TiO2/ZrO2 superlattice (anatase structure, (001) orientation), 5 and 1 cation planes in turn, stress-free, space group C2, the ideal anatase cell's axes a ≤ b by r²SCAN+rVV10 (remark: not checked against measurements) => cell parameter a 3.811 Å, b lattice parameter 3.811 Å, c lattice parameter 9.734 Å, volume per formula unit 35.35 Å³, maximum deviation of the cell angles from 90° 0.1 deg
a-In-Zn-O (In:Zn = 2:1) containing an O_i defect, mean over sites by HSE06 + transition-state theory with r²SCAN prefactors (remark: a learned potential made the glass; not checked against measurements; it may sooner change its charge at most sites; a lower hop is often missed) => log10 of the lowest-barrier rate, s⁻¹, for relocating the O-O bond onto another O pair, charge state 0, T = 100 °C -5.7, log10 of the lowest-barrier rate, s⁻¹, for relocating the O-O bond onto another O pair, charge state 0, T = 250 °C -0.2, log10 of the lowest-barrier rate, s⁻¹, for relocating the O-O bond onto another O pair, charge state 0, T = 400 °C 2.9
pristine Pt(111), ordered monolayer of the carboxylic acid C7H5F9O2 (R-COOH → RCOO* + ½ H2, R = 1H,1H,2H,2H-perfluorohexyl), 3 molecules per nm², 1 per cell by optB88-vdW on rev-vdW-DF2 geometries (remark: this kind of calculation missed its lab check; such changes were mostly too negative; noisy by about 0.05 eV) => coating-induced work function change -0.04 eV
an extra Ru atom in amorphous GeSe, charge -1, Fermi level at mid-gap, mean over cells' lowest sites by DFT-r2SCAN (remark: not checked against measurements; a learned potential made the glass; charge or spin leaves the guest in some cells; an electronic state is unsure) => solution energy relative to bulk Ru -0.41 eV, solution energy referenced to the isolated Ru atom -6.68 eV
V_N–2H complex near the Si2N2O/Si(001) interface, 0.2 Å into the Si from interface 1 by HISS (remark: one site in one model; the defect moves or rebonds away from this site; the passivant doesn't stay bonded at the defect; not checked against measurements) => passivation energy E_pass vs. molecular H2 (E_F = E_v + E_g/2 of Si, exothermic if negative) -0.68 eV
antipolar Pbca-ZrO2 with 6.25% of the host cations replaced by lanthanum and 6.25% by vanadium, stress-free, one quasi-random Zr28La2V2O64 cell by DFT (LDA) (remark: not checked against measurements) => ΔE relative to the monoclinic phase 21.4 meV per formula unit
Co(tmeda)Cl2 adsorbed on Co/Si-terminated CoSi(100) precovered with 5.1 CH3 per nm², 1.56 nm² cell, tmeda: tetramethylethylenediamine by RPBE//rev-vdW-DF2 (remark: the same calculation in rev-vdW-DF2 missed its lab check on clean surfaces) => adsorption energy E_ads (negative = bound) 0.46 eV, change in adsorption energy relative to the clean surface (positive = weaker binding) 1.60 eV
CH4 on silicon-terminated tetragonal MoSi2(112) with a pre-existing CH3 coverage of 6.5 per nm², 1.24 nm² cell by rev-vdW-DF2 (remark: the surface itself rearranges; the layer has a lower arrangement that the search missed; may include a further rebuilding of the surface) => length of the C–H bond in the adsorbed state 1.10 Å
Zn_Al point defect close to the interface of amorphous Al2O3 on amorphous In3GaZn2O8, 4.8 Å into the amorphous Al2O3 from interface 2, at a site bonded to 5 O by HISS (remark: one site in one model; shallow levels aren't counted) => only stable charge state within the gap of amorphous In3GaZn2O8 -1 e
monoclinic (P21/c) ZrO2 with Ho on 12.5% of the cation sites and compensating vacancies on 3.12% of the O sites, stress-free, one quasi-random Zr28Ho4O62 cell by DFT-r2SCAN (remark: not checked against measurements) => shortest pseudocubic lattice parameter 5.197 Å, intermediate-length cell edge in the pseudocubic setting 5.241 Å, maximum pseudocubic lattice parameter 5.354 Å
gallium nitride, defect pair of iron incorporated on the gallium sublattice and arsenic incorporated on the nitrogen sublattice, charge -1, spin 2, about C1 symmetry, nucleus: Ga with 4 N at 1.91 to 1.96 Å, 3.15 Å from the atom with the most spin, mean of 2 alike by DD-PBE0 on HSE06 geometries => ⁶⁹Ga quadrupole coupling constant -13.1 MHz, atomic spin population (Voronoi partitioning) 0.008 electrons
defective BaZrO3 in the perovskite structure with 1 O vacancy and 1 Zr-site Ca per 8 f.u., lowest arrangement found, stress-free, space group Pm, pseudocubic axes a ≤ b ≤ c, single domain at 0 K and fixed strain by DFT-PBEsol (remark: the same calculation in r2SCAN+rVV10 missed its lab check; the cell is polar, so this may be a frozen ferroelectric's response) => average static dielectric constant 44.8, static dielectric tensor component ε_aa 49.4, b-axis static k value 44.0, static ε_r along c 41.1